Calculated properties

| compound | space group | functional | remark | enthalpy of formation [eV per atom] |
|---|---|---|---|---|
| iron nickel germanide (Fe₂Ni₉Ge) | P4/mmm | BEEF-vdW | - | -0.14 |
| lithium manganese carbide (LiMn₃C) | Pm3̄m | DFT-PBEsol | - | 0.13 |
| W-Ru-Co compound W₂RuCo | P4/mmm | RPA@r2SCAN | - | 0.10 |
| barium cobalt potassium nitride (Ba₂CoKN) | P4/mmm | DFT-PBEsol | - | 0.08 |
| NbMoGa6 | P4/mmm | MACE-MPA-0 (machine-learned potential) | - | -0.20 |
| magnesium mercury beryllium sulfide (MgHgBeS₃) | P3m1 | DFT-PBEsol | - | -0.77 |
| I1 Mg1 Sb1 Te2 | C2/m | r2SCAN+D3(BJ) | doubtful: it includes the strain energy of another functional's geometry | -0.69 |
| Ag2 Se1 Sn1 Te3 Zn1 | Cm | DFT-PBEsol | - | -0.18 |